When orthorhombic NbPdSi (space group Pnma) ((001) plane strained biaxially by +1%) is calculated with DFT-HSE06, the density of states within about 0.4 eV of the Fermi level is 0.415 states/eV per atom, the energy relative to the unstrained cell is 2.820 meV/atom and the mean in-plane stress, positive in tension is 3.177 GPa.
We ran DFT-r2SCAN on tetragonal Ir12FeCo2 (space group I4/m) and found that its density of states within about 0.4 eV of the Fermi level is 0.879 states/eV per atom, its spin polarisation near the Fermi level is -8.51 % and its largest spin moment on one atom is 3.194 μB.
We ran SCAN+rVV10 on monoclinic Ti10B5CSi4 (space group Pm) and found that its density of states within about 0.4 eV of the Fermi level is 0.439 states/eV per atom.
When Ti2CrCN2 (space group Fmm2) (at 4 GPa) is calculated with r2SCAN+rVV10, the density of states within about 0.4 eV of the Fermi level is 0.268 states/eV per atom and the largest spin moment on one atom is 2.258 μB.
We ran DFT-r2SCAN on MnFePtCo (space group Imm2) (-1.2% uniaxial strain along [100]) and found that its density of states within about 0.4 eV of the Fermi level is 0.928 states/eV per atom and its largest spin moment on one atom is 3.385 μB.
We ran DFT-HSE06 on orthorhombic Ru6Cd5P (space group Immm) and found that its density of states within about 0.4 eV of the Fermi level is 0.506 states/eV per atom, its spin polarisation near the Fermi level is -29.15 % and its largest spin moment on one atom is 1.575 μB.
When trigonal InGa5P2Bi4 (space group P3m1) is calculated with DFT-r2SCAN, the density of states within about 0.4 eV of the Fermi level is 0.127 states/eV per atom.
When trigonal TiSn3S7Te (space group P3m1) is calculated with DFT-HSE06, the density of states within about 0.4 eV of the Fermi level is 0.169 states/eV per atom.
When orthorhombic CoFeBi2O8 (space group Cmmm) is calculated with TM, the density of states within about 0.4 eV of the Fermi level is 0.220 states/eV per atom, the spin polarisation near the Fermi level is -18.55 % and the largest spin moment on one atom is 2.022 μB.
We ran r2SCAN+rVV10 on trigonal BaY2Se3 (space group P-3m1) (C2/m configuration) and found that its density of states within about 0.4 eV of the Fermi level is 0.429 states/eV per atom.
We ran DFT-r2SCAN on TaVSi6C8 (space group Pm) (+3% uniaxial strain along [100]) and found that its density of states within about 0.4 eV of the Fermi level is 0.192 states/eV per atom, its spin polarisation near the Fermi level is 3.25 %, its largest spin moment on one atom is 0.815 μB, its energy relative to the unstrained cell is 12.40 meV/atom and its uniaxial stress, positive in tension is 11.98 GPa.
When rhombohedral Mg2Sn5S5Se2 (space group R3m) is calculated with HISS, the density of states within about 0.4 eV of the Fermi level is 0.035 states/eV per atom.
We ran DFT (LDA) on orthorhombic Sn2Si11C (space group Imm2) and found that its density of states within about 0.4 eV of the Fermi level is 0.139 states/eV per atom.
When WMo15 (space group Pm-3m) is calculated with DFT-r2SCAN, the density of states within about 0.4 eV of the Fermi level is 0.614 states/eV per atom.
When orthorhombic Ni2In (space group Pnma) (under uniaxial strain of +1.5% in the [001] direction) is calculated with WC, the density of states within about 0.4 eV of the Fermi level is 0.804 states/eV per atom.
We ran DFT-PBEsol on Sc2Pd2Ge3 (space group Cmcm) and found that its density of states within about 0.4 eV of the Fermi level is 0.456 states/eV per atom.
When orthorhombic Mn2IrCo2PdAl2 (space group Imma) is calculated with DFT-PBEsol, the density of states within about 0.4 eV of the Fermi level is 0.451 states/eV per atom, the spin polarisation near the Fermi level is 40.92 % and the largest spin moment on one atom is 3.240 μB.
We ran DFT-PBEsol on tetragonal Sr4Sc2C (space group I41/amd) (remark: doubtful: a missing or small moment may come from starting with too little spin, or none) and found that its density of states within about 0.4 eV of the Fermi level is 2.068 states/eV per atom.
We ran r2SCAN+D3(BJ) on HfSnSe2Te2 (space group P3m1) (at 6 GPa) and found that its density of states within about 0.4 eV of the Fermi level is 0.248 states/eV per atom.
We ran DFT-PBEsol on orthorhombic HfCoGe (space group Pnma) ((010) biaxial strain, ε∥ = +4.5%, ε⊥ = 0) and found that its density of states within about 0.4 eV of the Fermi level is 0.724 states/eV per atom, its energy relative to the unstrained cell is 65.82 meV/atom and its mean in-plane stress, positive in tension is 14.41 GPa.
When Ti3VC2P2 (space group P-6m2) (P-6m2 order with 20% unlike pairs) is calculated with DFT-r2SCAN, the density of states within about 0.4 eV of the Fermi level is 0.437 states/eV per atom and the energy relative to the P3m1 order is -0.297 meV/atom.
We ran vdW-DF3-opt1 on trigonal Sc3Ni2Cu (space group P-3m1) and found that its density of states within about 0.4 eV of the Fermi level is 0.730 states/eV per atom.
We ran rev-vdW-DF2 on trigonal GePb8C3 (space group P3m1) and found that its density of states within about 0.4 eV of the Fermi level is 0.437 states/eV per atom.
We ran DFT-r2SCAN on Fe14CoCd (space group Cmmm) (+2.4% biaxial strain in the (001) plane, other dimensions held) and found that its density of states within about 0.4 eV of the Fermi level is 0.666 states/eV per atom, its spin polarisation near the Fermi level is -60.20 %, its largest spin moment on one atom is 2.846 μB and its mean in-plane stress, positive in tension is 8.356 GPa.